[MS2] ordered Sn0.2Si0.3Ge0.5 [I-4m2], -2.4% uniaxial strain along [110]: strain energy = 3.892 meV per atom, axial stress under uniaxial loading (tensile positive) = -2.116 GPa
[CHGNet 0.3.0 (machine-learned potential)] Na2NiTiO4 [P2/m], +0.75% biaxial strain in the (100) plane: average volume per atom = 11 Å^3/atom
[MACE-MPA-0 (machine-learned potential)] MgZnSSe [P3m1]: average volume per atom = 24 Å^3/atom
[GGA-PBEsol] ordered Ge0.5Sn0.5O2 [P312]: computed bandgap energy = 2.4 eV
[MEAM (force field)] hcp Ir [P63/mmc], -1% biaxial strain in the (0001) plane (remark: without LO-TO splitting): maximum zone-center phonon frequency (no LO-TO splitting) = 276 cm-1
[GGA-PBE] rutile (TiO2), +3% uniaxial strain along [110]: computed min. direct gap = 1.917 eV [observed: unstrained TiO2 (rutile, P42/mnm): smallest direct gap = 3.2 eV]
[r²SCAN] Pt2Zn3 [P63/mmc]: formation energy from the elements = -0.3 eV/atom
[GGA-PBEsol] TiMoN2 [P3m1], -4.5% biaxial strain in the (10-10) plane: mean density of states in a window of roughly ±0.4 eV centred on EF = 0.420 states/eV per atom, strain energy = 94.82 meV per atom, average in-plane stress (σxx + σyy)/2 (tensile > 0) = -35.31 GPa
[r2SCAN+D3(BJ)] InTe [P-6m2] (remark: doubtful: it includes the strain energy of another functional's geometry): formation energy from the elements = -0.4 eV/atom [observed: InTe (I4/mcm): formation enthalpy = -17.2 kcal/mol (298 K)]
[GGA-PBEsol] HfGe2Si3N8 [Pm], +0.8% biaxial strain in the (100) plane: maximum distance from Hf to its first-shell neighbors = 2.037 Å, relative change in the (100) interplanar spacing = -0.599 %
[GGA-PBEsol] InAlO3 [R3m]: formation energy from the elements = -2.0 eV/atom
[DFT-LDA] Ba2ZrTiO6 [Amm2], +1% uniaxial strain along [100], other dimensions held: electron band mass = 0.73 mₑ
[rev-vdW-DF2] TaNbO5 [Pm], +1.5% biaxial strain in the (001) plane: computed min. direct gap = 2.161 eV
[GGA-PBEsol] Hf2VN3 [P2/m]: a-axis length = 5.402 Å, cell length b = 3.108 Å, lattice parameter c = 7.576 Å, D_calc = 11.75 g/cm^3, average nearest-neighbor distance = 2.145 Å, lattice angle β of the conventional cell = 90.00 °
[GGA-PBE] Cu2CdSnO4 [P-3m1], at 3 GPa: computed bandgap energy = 0.0 eV
[PET-OMat-S (machine-learned potential)] PbSi7C5Ge3 [Pm] (remark: doubtful: the cell isn't fully relaxed; without LO-TO splitting): maximum zone-center phonon frequency (no LO-TO splitting) = 818 cm-1